First-principles data

Formula & Space group & Case & Theory & Remark & Result \\
\hline
Ca₃MnGa₃Ge₂ (calcium manganese gallium germanide) & - & (101̄0)-oriented film, with a thickness of about 12 Å, orientation given in the ordered crystal's own axes & PBEsol & - & density of states within about 0.2 eV of the Fermi energy 0.508 states/eV per atom; spin polarisation in the vicinity of the Fermi level -21.51 %; largest on-site spin moment 3.321 μB \\
Ta₂WSe₄Te₂ & P3m1, trigonal & neutral interstitial B atom, 36-atom supercell, referenced to the pure elements & HSE06 & doubtful: it includes the strain energy of another functional's geometry & formation energy E_f 1.01 eV \\
wurtzite-stannite Ag₂ZnGeS₄ & - & - & PBEsol & - & vt (polycrystal) 2.118 km s⁻¹; Debye temperature (elastic) 257.9 K \\
ZrSnO₄ (zirconium tin oxide) & I4₁/a, tetragonal & - & HSE12 & doubtful: it includes the strain energy of another functional's geometry & mixing energy relative to ZrO₂ and SnO₂ in the P42/nmc structure -25.23 meV per atom \\
ordered Hg₀.₂₅Zn₀.₇₅S₀.₂₅Te₀.₇₅ (112̄0) & P3m1, trigonal & 6.4 Å thick film & r²SCAN & - & γ_surf 0.16 J/m^2 \\
YHOS (010) & P2₁/m, monoclinic & 7.7 Å thick film & HISS & - & E_vac − E_VBM 5.99 eV \\
KNO₂ (010) & P2₁/c, monoclinic & 9.5 Å thick film & PBEsol & - & calculated direct gap Eg,dir 2.279 eV \\
Li₂TlAsSe₂S₂ & Fmm2, orthorhombic & - & r²SCAN & - & longitudinal wave speed cL in a polycrystal 3.184 km s⁻¹; vt (polycrystal) 1.719 km s⁻¹; Debye temperature (elastic) 197.7 K \\
PtNi2B & Cmcm & (010) surface, 8.3 Å film & r²SCAN & - & average nearest-neighbour interatomic distance 2.063 angstrom; film thickness measured between the outermost atomic centers 7.024 angstrom; minimum distance between any two atoms 2.003 angstrom \\
ordered Zr₀.₆₂₅Ti₀.₃₇₅N & P2/m, monoclinic & neutral Ti-on-Zr antisite defect (site 3 of 3), 32-atom supercell, referenced to the pure elements & PBEsol & - & formation energy E_f 0.26 eV \\
TaIr & P4/mmm & Nb substituting for Ta, 25% Nb & r²SCAN & - & density of states within about 0.4 eV of the Fermi energy 0.733 states/eV per atom \\
Sr₃NiAu intermetallic & C2/m, monoclinic & (110) surface, 12.0 Å thick film & HSE06 & - & density of states within about 0.2 eV of the Fermi energy 0.635 states/eV per atom \\
Sr₃MgIn intermetallic & C2/c, monoclinic & Si-for-In substitution, 1 out of 6 & HSE06 & - & density of states within about 0.4 eV of the Fermi energy 0.562 states/eV per atom \\
Y₈Ge₅S & I4̄, tetragonal & neutral missing Ge atom (site 2 of 2), supercell size: 28 atoms & PBEsol & - & density of states within about 0.4 eV of the Fermi energy 0.771 states/eV per atom \\
Cr₄N (chromium nitride) & Fdd2, orthorhombic & (010) surface, 6.9 Å thick film & HSE06 & doubtful: it includes the strain energy of another functional's geometry & γ_surf 2.76 J/m^2 \\
Ac4CuAg3O4SeS3 & Cm & - & PBEsol & - & formation energy per atom -2.04 eV atom⁻¹ \\